RuIrO4 (I4_1md) by r2SCAN → root-mean-square displacement of Ru along one axis at 0 K 0.027 Å, root-mean-square displacement of Ir along one axis at 0 K 0.023 Å, root-mean-square displacement of O along one axis at 0 K 0.048 Å
orthorhombic MgSiN2, p-type transport by PBEsol on HSE06 bands → drift mobility along the a axis at 300 K 18 cm2/V·s, drift mobility along the b axis at 300 K 24 cm2/V·s, drift mobility along the c axis at 300 K 31 cm2/V·s
Cd2P2Se6 (R-3) by r2SCAN+rVV10 → first-neighbor distance r(P–Se) 2.19 Å, first-neighbor distance r(Cd–Se) 2.82 Å
SrCuGaF6 (C2) by r2SCAN (remark: signs depend on the cell's orientation) → SHG coefficient d22 -5.25 pm/V, SHG coefficient d16 -0.39 pm/V, SHG coefficient d23 -0.36 pm/V, SHG coefficient d14 0.07 pm/V
Na2MgGeO4 (Pc) by r2SCAN → strongest infrared line wavenumber 738 cm-1, integrated molar absorption coefficient of the strongest IR band 476 km/mol, total infrared intensity 3265 km/mol, highest polar longitudinal optical phonon frequency 816 cm-1
Zn2SnTe4 (P-42m) by HSE06 + SOC → intrinsic S_aa(300 K) -240 μV/K, intrinsic S_aa(600 K) -152 μV/K, intrinsic S_aa(900 K) -115 μV/K, thermopower S (undoped, c direction, 300 K) -60 μV/K, thermopower S (undoped, c direction, 600 K) -91 μV/K, thermopower S (undoped, c direction, 900 K) -86 μV/K
K2Co(H2P2O7)2·2H2O (P-1), at 300 K by r2SCAN+U → κ_L ∥ a (within one 100 nm grain) 1.3 W m⁻¹ K⁻¹, κ_L along b in a single 100 nm grain 1.1 W m⁻¹ K⁻¹, grain-interior phonon thermal conductivity parallel to c at 100 nm grain size 1.2 W m⁻¹ K⁻¹
KCuO2 (Cmcm), at 300 K by r2SCAN → 3rd-order/2nd-order force ratio in percent for thermal displacements with classical statistics 16, percentage contribution of four-phonon processes to the scattering of heat-carrying phonons 15, percentage of κ_lat carried by phonon coherences 4